First-principles data

Q: What does LDA on r2SCAN+rVV10 geometries give for a shorted capacitor of wurtzite Ga0.67Sc0.33N (0001) between N-ended TaN(111) electrodes (8 cation planes thick, ordered alloy with zigzag chains of the rarer cation, rock-salt TaN strained to fit the film, abrupt single-domain model) (remark: the same calculation in HSE06 missed its lab check; the electrode is strained by up to 6.5%; an electrode reconstructed)?
A: The n-type SBH (polarization away from the interface) is 1.40 eV, the electron barrier height for polarization directed toward the interface is 1.08 eV, the hole Schottky barrier height with polarization pointing away from the interface is 1.67 eV and the EF − EV at the interface that the polarisation points towards is 1.99 eV.